1. amorphous SiO2 surface with an OH density of 4.1 nm⁻², reaction O-H* + O-SiH2Me* → (O)2SiHMe* + H2 (later ligand exchange; following O-H* + SiH3Me → O-SiH2Me* + H2; the grafted Si is bonded to one O of the surface), cell cross-section 1.45 nm² parallel to the surface: transition-state theory on RPBE//r2SCAN+rVV10 (remark: r2SCAN+rVV10 missed its lab check on barriers; one patch of a glass that a learned potential made) log k (base 10, s⁻¹), 100 °C -5.5, log k (base 10, s⁻¹), 200 °C -1.9, log k (base 10, s⁻¹), 300 °C 0.4, log k (base 10, s⁻¹), 400 °C 2.1